First-principles data

r2SCAN+rVV10 predicts that the removal of one surface atom as SiI(g) on H-terminated Si(110) (one H per top Si atom) with 2.4 H per nm² replaced by I (in-plane supercell area: 1.25 nm2) (remark: not checked against measurements; an upper bound) has a removal energy (at the easiest site found, with any ligands taken from the surface) of 5.74 eV.
r2SCAN+rVV10 gives the removal of one surface atom as Mo(g) on Br-covered Mo(211) at a coverage of 6.2 Br atoms/nm², starting from the clean surface (in-plane supercell area: 0.97 nm2) (remark: not checked against measurements; an upper bound; r2SCAN+rVV10's magnetism here may be an artefact) a removal energy (at the easiest site found, with any ligands taken from the surface) of 6.78 eV.
r2SCAN+rVV10 predicts that the removal of one surface atom as Au(g) on initially bare Au(111), after adsorbing 6.9 Cl per nm² (0.87 nm² cell) (remark: not checked against measurements; a rebuilt layer, which a real surface needn't reach; an upper bound) has a removal energy (at the easiest site found, with any ligands taken from the surface) of 3.98 eV.
rev-vdW-DF2//r2SCAN+rVV10 predicts that the removal of one surface atom as Ge(g) on initially bare Ge(100), with buckled dimers (p(2×2)), after adsorbing 9.4 S per nm² (1.28 nm² cell) (remark: not checked against measurements; a rebuilt layer, which a real surface needn't reach; an upper bound) has a removal energy (at the easiest site found, with any ligands taken from the surface) of 4.69 eV.
HSE06//r2SCAN+rVV10 predicts that the removal of one surface atom as Si(g) on 4H-SiC(000-1), with one H on each top C atom, after adsorbing 12.2 O per nm² (0.98 nm² cell) (remark: not checked against measurements; a rebuilt layer, which a real surface needn't reach; an upper bound; on the hexagonally stacked one of this polytype's two terraces) has a removal energy (at the easiest site found, with any ligands taken from the surface) of 12.86 eV.
RPBE//r2SCAN+rVV10 gives the removal of one surface atom as H2O(g) on hexagonal La$_2$O$_3$(0001) with 7.5 HCl nm⁻² adsorbed on the initially clean surface (in-plane supercell area: 1.20 nm2) (remark: not checked against measurements; a rebuilt layer, which a real surface needn't reach; an upper bound) a removal energy (at the easiest site found, with any ligands taken from the surface) of 1.16 eV.
rev-vdW-DF2//r2SCAN+rVV10 gives the removal of one surface atom as SiF4(g) on rearranged form of amorphous Si$_3$N$_4$ with F and NH, after adsorbing 1.7 HF per nm² (in-plane supercell area: 1.16 nm2) (remark: not checked against measurements; a rebuilt layer, which a real surface needn't reach; an upper bound; one patch of a glass that a learned potential made) a removal energy (at the easiest site found, with any ligands taken from the surface) of 5.81 eV.
r2SCAN+rVV10 gives the removal of one surface atom as NbBr5(g) on Br-covered Nb(110) at a coverage of 13.0 Br atoms/nm², starting from the clean surface (in-plane supercell area: 0.92 nm2) (remark: not checked against measurements; a rebuilt layer, which a real surface needn't reach; an upper bound) a removal energy (at the easiest site found, with any ligands taken from the surface) of 1.18 eV.